{"formula": "wet-etch step in which aqueous HF2⁻ breaks the Si-O bond of the SiO2 cluster model Si(OH)2F-OSiH3", "case": "+1 explicit H2O, [etchant] = 1 M, associative route", "xc": "PBE0-D3(BJ)/SMD//B3LYP-D4", "remark": "this method missed its lab check; with so few waters the barrier may be far off", "free energy of activation ΔG_act (25 °C, max. rise from reactants or any prior minimum) [kJ mol⁻¹]": 36.9, "log10(k_Eyring/s⁻¹) per bond at 25 °C with 1 mol/L etchant": 6.3}
{"formula": "aqueous oxidation of the Si-H bond of Si-H on the dimer of a nine-atom cage cut from Si(100) and capped with H (a cluster model of silicon) by peracetic acid with HF", "case": "3 extra explicit H2O, preassociated etchant at 1 mol/L, concerted oxidation", "xc": "r2SCAN-D4/SMD//B3LYP-D4", "remark": "this method missed its lab check; another saddle is lower in this method", "free energy of activation ΔG_act (25 °C, max. rise from reactants or any prior minimum) [kJ mol⁻¹]": 81.4, "log10 of the per-bond transition state theory rate in s⁻¹ at 25 °C with 1 M preformed etchant complex": -1.5}
{"formula": "oxidation of the In–As bond in the InAs cluster model InCl2(H2O)-AsH2 by H2O2 in aqueous solution", "case": "alternative to the lowest reaction path found, via single-step oxidation, 3 extra explicit waters, c(etchant) = 1 mol/L", "xc": "r2SCAN-D4/SMD//B3LYP-D4", "remark": "this method missed its lab check; a closed shell was kept, though an open one is lower; the metal has fewer neighbors than in many solids, so may react far more easily than its film; the metal may hold too few waters; ωB97M-V's barriers on metals are below measured ones", "free energy of activation ΔG_act (25 °C, max. rise from reactants or any prior minimum) [kJ mol⁻¹]": 49.5}
{"formula": "acid hydrolysis of the Sc–O bond in the Sc2O3 cluster model Sc(OH)F(H2O)-OSc(OH)2(H2O) by aqueous H3O⁺", "case": "1 M etchant, +3 explicit H2O, hydrolytic cleavage", "xc": "PBE0-D3(BJ)/SMD//B3LYP-D4", "remark": "this method missed its lab check; the metal has fewer neighbors than in many solids, so may react far more easily than its film; the metal may hold too few waters; ωB97M-V's barriers on metals are below measured ones; forms with a further bridge, which can be much lower, were left out", "free energy of activation ΔG_act (25 °C, max. rise from reactants or any prior minimum) [kJ mol⁻¹]": 38.5, "log10(k_Eyring/s⁻¹) per bond at 25 °C with 1 mol/L etchant": 6.0}
{"formula": "Si-N bond breaking by H2O (NH3-assisted, aqueous, Si3N4 cluster model Si(OH)3-NHSi(OH)3)", "case": "3 additional explicit water molecules, 1 M etchant, associative pathway, not the lowest path found", "xc": "ωB97M-V/C-PCM//B3LYP-D4", "remark": "this method missed its lab check; ωB97M-V's Si-N barriers are far below those from measured etch rates", "free energy of activation ΔG_act (25 °C, max. rise from reactants or any prior minimum) [kJ mol⁻¹]": 78.0}
{"formula": "aqueous Si-Br bond hydrolysis in the halogen-etched Si model cluster Si(SiH3)3-Br", "case": "cluster-continuum, 1 added explicit waters, pure H2O, addition–elimination via an adduct", "xc": "ωB97M-V/C-PCM//B3LYP-D4", "remark": "this method missed its lab check; rough, as its top isn't a saddle", "free energy of activation ΔG_act (25 °C, max. rise from reactants or any prior minimum) [kJ mol⁻¹]": 62.5, "log10 of the per-bond transition state theory rate in s⁻¹ at 25 °C in pure H2O": 1.8}
{"formula": "the aqueous cleavage of the Ge-Ge bond of Ge(GeH3)(OH)2-GeH3 (a cluster model of germanium) by F⁻", "case": "6 further explicit waters, etchant at 1 mol/L, associative path", "xc": "PBE0-D3(BJ)/SMD//B3LYP-D4", "remark": "this method missed its lab check; ωB97M-V's barriers for Ge and SiGe are far above those from measured etch rates", "free energy of activation ΔG_act (25 °C, max. rise from reactants or any prior minimum) [kJ mol⁻¹]": 103.9, "log10(k_Eyring/s⁻¹) per bond at 25 °C with 1 mol/L etchant": -5.4}
{"formula": "the aqueous cleavage of the Si-O bond of Si(NH2)3-OSiH3 (a cluster model of silicon oxynitride) by H2PO4⁻", "case": "3 further explicit waters, etchant at 1 mol/L, associative path", "xc": "ωB97M-V/C-PCM//B3LYP-D4", "remark": "this method missed its lab check; probably overstates the barrier, as another protonated group would leave first", "free energy of activation ΔG_act (25 °C, max. rise from reactants or any prior minimum) [kJ mol⁻¹]": 94.8, "log10(k_Eyring/s⁻¹) per bond at 25 °C with 1 mol/L etchant": -3.8}
{"formula": "Si-N cleavage reaction in silicon nitride wet etching by aqueous H2F3⁻ (model cluster Si(NH2)F2-N(SiH3)2)", "case": "3 added explicit waters, c(etchant) = 1 mol/L, along the associative path", "xc": "PBE0-D3(BJ)/SMD//B3LYP-D4", "remark": "this method missed its lab check; ωB97M-V's Si-N barriers are far below those from measured etch rates", "free energy of activation ΔG_act (25 °C, max. rise from reactants or any prior minimum) [kJ mol⁻¹]": 38.4, "log10(k_Eyring/s⁻¹) per bond at 25 °C with 1 mol/L etchant": 6.1}
{"formula": "the aqueous cleavage of the Si-N bond of Si(NH2)3-NH2 (a cluster model of silicon nitride) by H3PO4 with H3O⁺", "case": "3 further explicit waters, etchant at 1 mol/L, its parts already together, associative path", "xc": "PBE0-D3(BJ)/SMD//B3LYP-D4", "remark": "this method missed its lab check; ωB97M-V's Si-N barriers are far below those from measured etch rates", "free energy of activation ΔG_act (25 °C, max. rise from reactants or any prior minimum) [kJ mol⁻¹]": 58.5, "log10 of the per-bond transition state theory rate in s⁻¹ at 25 °C with 1 M preformed etchant complex": 2.5}
{"formula": "breaking of the germanium-germanium bond in GeH2(GeH3)-GeH3 (a molecular model of germanium) by the HF2⁻ ion in water", "case": "direct reaction in 1 M etchant without forming an adduct, 6 extra explicit solvent waters", "xc": "ωB97M-V/C-PCM//B3LYP-D4", "remark": "this method missed its lab check; rough, as its top isn't a saddle; ωB97M-V's barriers for Ge and SiGe are far above those from measured etch rates", "free energy of activation ΔG_act (25 °C, max. rise from reactants or any prior minimum) [kJ mol⁻¹]": 168.2, "log10(k_Eyring/s⁻¹) per bond at 25 °C with 1 mol/L etchant": -16.7}
{"formula": "the aqueous cleavage of the Si-H bond of SiH2(OH)-H by F⁻", "case": "3 further explicit waters, etchant at 1 mol/L, associative path", "xc": "r2SCAN-D4/SMD//B3LYP-D4", "remark": "this method missed its lab check", "free energy of activation ΔG_act (25 °C, max. rise from reactants or any prior minimum) [kJ mol⁻¹]": 75.5, "log10(k_Eyring/s⁻¹) per bond at 25 °C with 1 mol/L etchant": -0.4}
{"formula": "aqueous cleavage of the Si-As bond of SiH2(OH)-AsH2 (a cluster model of arsenic-doped silicon) by HF2⁻ with NH4⁺", "case": "with 3 extra waters treated explicitly, 1 mol L⁻¹ preassembled etchant, via an associative path other than the lowest path identified", "xc": "ωB97M-V/C-PCM//B3LYP-D4", "remark": "this method missed its lab check", "free energy of activation ΔG_act (25 °C, max. rise from reactants or any prior minimum) [kJ mol⁻¹]": 64.2}
{"formula": "aqueous cleavage of the Si-Sb bond of SiF3-SbH2 (a cluster model of antimony-doped silicon) by F⁻", "case": "3 added explicit waters, c(etchant) = 1 mol/L, along the associative path", "xc": "ωB97M-V/SMD//B3LYP-D4", "remark": "this method missed its lab check; rough, as its top isn't a saddle", "free energy of activation ΔG_act (25 °C, max. rise from reactants or any prior minimum) [kJ mol⁻¹]": 34.2, "log10(k_Eyring/s⁻¹) per bond at 25 °C with 1 mol/L etchant": 6.8, "log10 of the bimolecular Eyring rate constant per bond (L mol⁻¹ s⁻¹, 25 °C, dilute limit)": 6.8}
{"formula": "Si-O scission by OH⁻(aq) in SiF3-OTi(OH)3 (Ti silicate cluster)", "case": "3 additional explicit water molecules, 1 M etchant, associative pathway, not the lowest path found", "xc": "r2SCAN-D4/SMD//B3LYP-D4", "remark": "this method missed its lab check; the metal has fewer neighbors than in many solids, so may react far more easily than its film; the metal may hold too few waters; forms with a further bridge, which can be much lower, were left out", "free energy of activation ΔG_act (25 °C, max. rise from reactants or any prior minimum) [kJ mol⁻¹]": 52.2}
{"formula": "the aqueous cleavage of the Si-O bond of Si(OH)2F-OSi(OH)3 (a cluster model of SiO2) by HF", "case": "no further explicit waters, etchant at 1 mol/L, associative path", "xc": "r2SCAN-D4/SMD//B3LYP-D4", "remark": "this method missed its lab check", "free energy of activation ΔG_act (25 °C, max. rise from reactants or any prior minimum) [kJ mol⁻¹]": 87.2, "log10(k_Eyring/s⁻¹) per bond at 25 °C with 1 mol/L etchant": -2.5}
{"formula": "aqueous cleavage of the Ge-Ge bond of Ge(OH)2-Ge on an edge of a ten-atom cage cut from germanium and capped with H, as on a (100) face (a cluster model of germanium) by F⁻", "case": "3 added explicit waters, c(etchant) = 1 mol/L, along the associative path", "xc": "ωB97M-V/SMD//B3LYP-D4", "remark": "this method missed its lab check; ωB97M-V's barriers for Ge and SiGe are far above those from measured etch rates", "free energy of activation ΔG_act (25 °C, max. rise from reactants or any prior minimum) [kJ mol⁻¹]": 122.5, "log10(k_Eyring/s⁻¹) per bond at 25 °C with 1 mol/L etchant": -8.7, "log10 of the bimolecular Eyring rate constant per bond (L mol⁻¹ s⁻¹, 25 °C, dilute limit)": -8.7}
{"formula": "aqueous etch step in which acetic acid breaks the Mo-O bond of the MoO3 model cluster MoO2(OH)-OMoO2OH", "case": "3 further explicit waters, etchant at 1 mol/L, a second alternative to the lowest path found, a path on which the metal first binds the new group", "xc": "r2SCAN-D4/SMD//B3LYP-D4", "remark": "this method missed its lab check; the metal has fewer neighbors than in many solids, so may react far more easily than its film; the metal may hold too few waters; ωB97M-V's barriers on metals are below measured ones; forms with a further bridge, which can be much lower, were left out", "free energy of activation ΔG_act (25 °C, max. rise from reactants or any prior minimum) [kJ mol⁻¹]": 49.1}
{"formula": "acid hydrolysis of the Si–O bond in the SiO2 cluster model SiF3-OSiH3 by aqueous H3O⁺", "case": "4 added explicit waters, c(etchant) = 1 mol/L, along the associative path", "xc": "PBE0-D3(BJ)/SMD//B3LYP-D4", "remark": "this method missed its lab check; probably too high, as the hydronium must stay beside the bond", "free energy of activation ΔG_act (25 °C, max. rise from reactants or any prior minimum) [kJ mol⁻¹]": 53.9, "log10(k_Eyring/s⁻¹) per bond at 25 °C with 1 mol/L etchant": 3.4}
{"formula": "H3O⁺-promoted hydrolysis in water of the Sc-O bond in Sc(OH)2(H2O)-OSi(OH)3, a cluster model of scandium silicate", "case": "1 M etchant, +3 explicit H2O, hydrolytic cleavage", "xc": "PBE0-D3(BJ)/SMD//B3LYP-D4", "remark": "this method missed its lab check; the metal has fewer neighbors than in many solids, so may react far more easily than its film; the metal may hold too few waters; ωB97M-V's barriers on metals are below measured ones; forms with a further bridge, which can be much lower, were left out", "free energy of activation ΔG_act (25 °C, max. rise from reactants or any prior minimum) [kJ mol⁻¹]": 48.1, "log10(k_Eyring/s⁻¹) per bond at 25 °C with 1 mol/L etchant": 4.4}
{"formula": "SiH(SiH3)2-H + H2O2 reaction (aqueous Si-H oxidation, cluster model of Si)", "case": "1 extra explicit H2O, 1 M etchant, multistep oxidation", "xc": "ωB97M-V/SMD//B3LYP-D4", "remark": "this method missed its lab check", "free energy of activation ΔG_act (25 °C, max. rise from reactants or any prior minimum) [kJ mol⁻¹]": 154.7, "log10(k_Eyring/s⁻¹) per bond at 25 °C with 1 mol/L etchant": -14.3, "log10 of the bimolecular Eyring rate constant per bond (L mol⁻¹ s⁻¹, 25 °C, dilute limit)": -14.3}
{"formula": "aqueous-phase hydrolysis of the Ge-O linkage by water in the Ge(OH)3-OGe(OH)3 cluster representing GeO2", "case": "associative pathway in pure water, 6 extra explicit H2O", "xc": "ωB97M-V/SMD//B3LYP-D4", "remark": "this method missed its lab check", "free energy of activation ΔG_act (25 °C, max. rise from reactants or any prior minimum) [kJ mol⁻¹]": 40.4, "log10 of the per-bond transition state theory rate in s⁻¹ at 25 °C in pure H2O": 5.7}
{"formula": "oxidation of the Ge-Si bond of Ge(SiH3)2(OH)-SiH3, a molecular model of SiGe, by CH₃C(O)OOH with HF in aqueous solution", "case": "3 extra explicit H2O, preassociated etchant at 1 mol/L, concerted oxidation", "xc": "r2SCAN-D4/SMD//B3LYP-D4", "remark": "this method missed its lab check; ωB97M-V's barriers for Ge and SiGe are far above those from measured etch rates", "Δ‡G at 25 °C (greatest increase from the reactants or any preceding local minimum, counting those off the path) [kJ mol⁻¹]": 46.9, "log10 of the per-bond transition state theory rate in s⁻¹ at 25 °C with 1 M preformed etchant complex": 4.6}
{"formula": "aqueous-phase reaction of HF2⁻ with SiF3-Si(OH)3 (Si cluster model) that breaks the Si-Si bond", "case": "3 added explicit waters, c(etchant) = 1 mol/L, along the associative path", "xc": "ωB97M-V/SMD//B3LYP-D4", "remark": "this method missed its lab check", "free energy of activation ΔG_act (25 °C, max. rise from reactants or any prior minimum) [kJ mol⁻¹]": 48.9, "log10(k_Eyring/s⁻¹) per bond at 25 °C with 1 mol/L etchant": 4.2, "log10 of the bimolecular Eyring rate constant per bond (L mol⁻¹ s⁻¹, 25 °C, dilute limit)": 8.2}